Calculated properties

An O vacancy (charge +2) in amorphous In-Ga-Zn oxide (In:Ga:Zn = 1:3:2) was studied in DFT (r2SCAN) (remark: not checked against measurements; a learned potential made the glass; without the cell's charged background, about 0.2 eV higher per unit of positive charge; with the core hole its sign may differ; some sites include a lasting rearrangement of the glass), where its initial-state O 1s binding-energy shift (averaged over the O within 4 Å of the defect, relative to the same atoms without it, mean over 33 sites) equals 0.18 eV, its initial-state O 1s binding-energy shift (averaged over the O within 4 Å of the defect, relative to the same atoms without it, lowest of 33 sites) equals -0.13 eV and its initial-state O 1s binding-energy shift (averaged over the O within 4 Å of the defect, relative to the same atoms without it, highest of 33 sites) equals 0.52 eV. a single interstitial Be atom in a-Ru70Ta30 (largest-void insertion with ionic relaxation, mean of the per-site values) was studied in RPBE on r2SCAN geometries (remark: not checked against measurements; a learned potential made the glass; some hops end in hardly any well), where its solution energy at the easiest hop's saddle (against bulk Be) equals 0.65 eV. Within RPBE//rev-vdW-DF2, the reaction Si3H8* → SiH3SiHSiH3* + H* on Si-terminated IrSi(011) (axes b < a < c) precovered with 8.9 Cl per nm² (1.57 nm² cell) (remark: it binds differently on the clean surface; the clean surface's value is doubtful) is found to have an energy of the transition state less that on the clean surface, both relative to the gas of 1.83 eV. Within ωB97M-V//r2SCAN+rVV10 with a CCSD(T) cluster correction, the ligand transfer F* + GaCl3 → Cl* + GaFCl2, which hands Cl to a top Si atom (originally bonded to 3 O and 1 F) on crystalline SiO2 in the α-cristobalite form, (101) face, with 4.9 F atoms/nm² (1.63 nm^2 surface supercell) (remark: r2SCAN+rVV10 missed its lab check on barriers; a higher saddle may lie on the way) is found to have an activation barrier (from the adsorbed state) of 1.35 eV, a transition-state energy (relative to the separated reactants) of 0.89 eV, a reverse barrier (from the adsorbed products) of 0.57 eV and an overall barrier (largest rise from any state to a later one, desorption included) of 1.39 eV. the reaction SiI3OC(CH3)(CHC(CH3)(O))* → acac* + SiI3* on Ni/Si-terminated NiSi(010) (axes b < a < c) (acac: acetylacetonate) was studied in harmonic transition-state theory on r2SCAN+rVV10//rev-vdW-DF2 (remark: the same calculation in rev-vdW-DF2 missed its lab check on barriers; a lower, chelated state may have been missed; it probably has a faster way to split; only an estimate, as no saddle converged), where its log10 of the forward rate constant in s⁻¹ (200 °C) equals 8.6, its log10 of the forward rate constant in s⁻¹ (300 °C) equals 9.4 and its log10 of the forward rate constant in s⁻¹ (400 °C) equals 10.1. Within r2SCAN with HSE06 band edges, Ag substituting for Al in Al3YN4 (Cm) (ordered-alloy cell, site 2a, N coordination number 4, mean interatomic distance to these N atoms 1.96 Å) (remark: a charge may not be stable; the carriers may be the host's own; a further charge may be stable) is found to have a highest stable charge of 4 e. Within r2SCAN+rVV10, the etch step Cl2(g) → Cl (on a further Ge) + Cl (on a further Si), with the surface's Si-Ge parted (the first reaction of Cl2 near the Ge-Si back bond of (*Ge)(*Si)(*SiH)GeH) on hydrogen-passivated Si0.5Ge0.5(100)-2×1 surface with a single H bonded to every dimer atom (at a site with one Ge that starts bonded to H at 1.54, Si at 2.40, Si at 2.46 and Ge at 2.44 Å, 1.22 nm² cell) (remark: one random arrangement of the alloy) is found to have a zero-point correction to the activation barrier (from the adsorbed state) of 0.02 eV, a zero-point correction to the transition-state energy (relative to the separated reactants) of 0.01 eV, a zero-point correction to the adsorption energy before reaction of 0 eV and a zero-point correction to the reaction energy (from the separated reactants to the product) of 0.03 eV. Within HSE06 on r2SCAN geometries, Zn_Si at the 30° Shockley partial in Si (Fd-3m) (Burgers vector 1/6⟨112⟩, line along ⟨110⟩, glide plane (111), core structure: glide set, with its core atoms paired along the line, one defect per 15.4 Å of line) (remark: not checked against measurements) is found to have a most stable charge state (at the core, Fermi level at mid-gap) of 0.00 e, a most stable charge state (in the bulk, Fermi level at mid-gap) of -1 e, a transition level above the bulk valence band (0/-1, at the core) of 0.65 eV, a transition level above the bulk valence band (-1/-2, at the core) of 0.99 eV, a transition level above the bulk valence band (+1/0, in the bulk) of 0.04 eV and a transition level above the bulk valence band (0/-1, in the bulk) of 0.23 eV. Within B3LYP-D4/C-PCM with 12 explicit outer waters, aqueous-phase [Ge(C4H4O6)(H2O)] (trigonal pyramidal, singlet, ligand bound by 1 alcohol O and 1 carboxyl O, protonated at alcohol O and carboxyl O; ligand, in any protonation state: L-tartrate) is found to have a mean bond length from Ge to the ligand's alcohol O of 1.888 Å, a mean bond length from Ge to the ligand's carboxyl O of 1.980 Å, a mean bond length from Ge to water of 2.082 Å, a number of hydrogen bonds donated to the outer waters of 3 and a number of hydrogen bonds accepted from the outer waters of 5. a free-standing ZrO2 slab (parent phase: polar orthorhombic Pca21, orientation: (101), cation layers: 8) (polar axis along c, 1 O replaced by NH on each surface per 37 Å² cell) was studied in r2SCAN+rVV10 (remark: not checked against measurements; it may have no barrier to the lower form; only metastable), where its change from the bulk in the spacing between cation layers 7 and 8 (counted from the polarization's positive face) equals -13.4 %. an O vacancy near the interface of amorphous HfO2 on monolayer WS2 (6.1 Å into the amorphous HfO2 from interface 2, at a site bonded to 3 Hf) was studied in HSE06+D3(BJ) (remark: one site in one model; one charge is only metastable; a nearby site is lower; a lower state of another sort isn't counted; not converged with the cell's size; a lower structure may be missing; this method missed its lab check), where its transition level above valence band of monolayer WS2 (+2/+1) equals 3.21 eV, its transition level below conduction band of monolayer WS2 (+2/+1) equals -1.14 eV, its transition level above valence band of amorphous HfO2 (+2/+1) equals 4.51 eV, its transition level below conduction band of amorphous HfO2 (+2/+1) equals 1.04 eV, its transition level above valence band of monolayer WS2 (+2/0) equals 2.92 eV and its transition level below conduction band of monolayer WS2 (+2/0) equals -0.85 eV. Fe on Ga's site next to interstitial N in wurtzite GaN (P63mc) (charge +2, spin 2, about C1 symmetry, nucleus: N with 1 Fe at 1.93 Å and 3 Ga at 1.96 Å, 1.93 Å from the atom with the most spin) was studied in DD-PBE0 on HSE06 geometries (remark: may be spin-contaminated), where its isotropic ¹⁴N hyperfine coupling a equals 4.90 MHz, its axial ¹⁴N hyperfine coupling b (A∥ = a + 2b) equals 1.15 MHz, its quadrupole coupling eQVzz/h of ¹⁴N equals -0.69 MHz and its net spin on the atom (in its Voronoi cell) equals 0.194 electrons.